Task: estimate the PET-MAD-S 1.6 (machine-learned potential) result for Cu2NaSbS4 in #121.
Answer: VRH shear modulus G 16.84 GPa, E_VRH 45.90 GPa, C11 75.18 GPa, C12 48.78 GPa, C13 47.88 GPa and C33 65.44 GPa

Task: estimate the PET-OMat-S (machine-learned potential) result for Bi2AuK2Cs3 in #166.
Answer: VRH shear modulus G 5.99 GPa, E_VRH 15.44 GPa, C11 23.43 GPa, C12 9.21 GPa, C13 4.74 GPa and C33 25.70 GPa

Task: estimate the MACE-MPA-0 (machine-learned potential) result for Ga2CdO4 in #111.
Answer: VRH shear modulus G 34.00 GPa, E_VRH 89.60 GPa, C11 108.2 GPa, C12 80.14 GPa, C13 58.29 GPa and C33 126.8 GPa

Task: estimate the r2SCAN+rVV10 result for HfWSe4 in P-3m1.
Answer: VRH shear modulus G 29.27 GPa, E_VRH 70.32 GPa, C11 131.0 GPa, C12 21.76 GPa, C13 13.27 GPa and C33 43.71 GPa